Q: What does PET-OMAD-S (machine-learned potential) give for Au2 Pb1 Sb2 in C2/m?
A: The ω_max(Γ) of the simulation cell is 130.8 1/cm.

Task: estimate the HSE result for ScAl5N6 in P3m1 (+3% biaxial strain in the (0001) plane).
Answer: calculated Eg 4.18 eV

Task: estimate the GGA-PBEsol result for La3ZnSn2 in P4/mmm.
Answer: ΔHf -0.60 eV atom⁻¹

Task: estimate the PBEsol+D3(BJ) result for Al8As5Sb3 in R3m.
Answer: calculated smallest valence-to-conduction band gap at the same k-point 0.530 eV

Task: estimate the optB88-vdW result for I5 S1 Ta1 Tl2 in I4mm (remark: doubtful).
Answer: directionally averaged hole effective mass (harmonic mean) 0.766 mₑ

Q: What does SG4 give for β-silicon nitride (uniaxial strain ∥ [0001]: -2%)?
A: The E_strain is 6.761 meV atom⁻¹ and the σ (uniaxial, tension positive) is -10.36 GPa.

Task: estimate the HSE result for LaPdPt4 in Cmmm (remark: without LO-TO splitting).
Answer: top zone-centre optical mode 242 1/cm

Task: estimate the r²SCAN result for Hf2 Nb1 O8 Sc1 in I-4.
Answer: directionally averaged hole effective mass (harmonic mean) 1.835 mₑ